{"compound": "nickel magnesium silicide (Ni₁₂MgSi₃)", "space_group": "P4/mmm", "method": "GGA-PBEsol", "density of states N(E) averaged over approximately E_F ± 0.4 eV [states/eV per atom]": 0.860, "spin polarization P close to the Fermi level [%]": -11.23, "VRH shear modulus G [GPa]": 97.15, "aggregate Young's modulus Y (VRH) [GPa]": 252.8, "elastic constant C11 [GPa]": 291.3, "elastic constant C12 [GPa]": 170.3}
{"compound": "IrCu5", "space_group": "R32", "system": "-1.5% biaxial strain in the (10-10) plane", "method": "GGA-PBEsol", "average volume per atom [Å³ per atom]": 11.8}
{"compound": "BaSrSc4O8", "space_group": "P-31m", "method": "GGA-PBEsol", "VRH shear modulus G [GPa]": 11.74, "aggregate Young's modulus Y (VRH) [GPa]": 33.67, "elastic constant C11 [GPa]": 113.6, "elastic constant C12 [GPa]": 110.6, "elastic constant C13 [GPa]": 55.46}
{"compound": "In₃B₃As₄Sb₂", "space_group": "P3m1", "method": "AM05", "density of states N(E) averaged over approximately E_F ± 0.4 eV [states/eV per atom]": 0.226}
{"compound": "Lu-Ti-Zr compound LuTiZr₆", "space_group": "P6̄m2", "method": "r²SCAN", "enthalpy of formation [eV/atom]": 0.03}
{"compound": "tin titanium sulfide (Sn₂TiS₆)", "space_group": "P3̄1m", "method": "rev-vdW-DF2", "remark": "without LO-TO splitting", "top zone-centre optical mode [cm-1]": 324}
{"compound": "Mn-Co-Pt compound MnCo₂Pt₅", "space_group": "Cmmm", "method": "WC", "density of states N(E) averaged over approximately E_F ± 0.2 eV [states/eV per atom]": 1.026, "spin polarization P close to the Fermi level [%]": -1.25, "largest single-site spin moment (m_max) [Bohr magnetons]": 3.394}
{"compound": "Co2MgSi", "space_group": "Fm-3m", "method": "HSEsol", "average volume per atom [Å³ per atom]": 10.8}
{"compound": "vanadium tungsten carbide (V₂W₂C₃)", "space_group": "C2/m", "system": "lattice parameters set to V₂Cr₂C₃ values", "method": "GGA-PBEsol", "density of states N(E) averaged over approximately E_F ± 0.2 eV [states/eV per atom]": 0.504}
{"compound": "Ru-Fe-Ga compound RuFe₃Ga₄", "space_group": "P4/mmm", "method": "HSE", "remark": "doubtful: it relaxed to a cell whose proportions differ from the given one's by over 8%", "density of states N(E) averaged over approximately E_F ± 0.2 eV [states/eV per atom]": 0.265, "spin polarization P close to the Fermi level [%]": -29.93, "largest single-site spin moment (m_max) [Bohr magnetons]": 2.947}
{"compound": "Zr-Co-Ni compound Zr₂Co₂Ni", "space_group": "Immm", "system": "(001) biaxial strain, ε = +1.6%", "method": "EAM (force field)", "elastic strain energy [meV/atom]": 4.888, "mean in-plane normal stress in the tension-positive convention [GPa]": 3.143}
{"compound": "C₄H₉NO₂Se", "space_group": "P1̄", "system": "[010] axis strained by +1%, remaining dimensions unchanged", "method": "rVV10", "remark": "doubtful", "directionally averaged hole effective mass (harmonic mean) [m_e]": 2.453}
{"compound": "strontium indium oxide (Sr₇In₃O₂)", "space_group": "Cmmm", "method": "GGA-PBEsol", "density of states N(E) averaged over approximately E_F ± 0.4 eV [states/eV per atom]": 0.478}
{"compound": "ordered Ba₀.₂₅Sr₀.₂₅Ca₀.₅S₂", "space_group": "P422", "method": "GGA-PBEsol", "average volume per atom [Å³ per atom]": 22.4}
{"compound": "barium sodium hafnium selenide (BaNa₂HfSe₄)", "space_group": "I4̄2m", "method": "HSE", "enthalpy of formation [eV/atom]": -1.58}
{"compound": "Ti-V-W compound TiV₅W₂", "space_group": "I4/mmm", "method": "MACE-MPA-0 (machine-learned potential)", "bulk modulus K [GPa]": 203}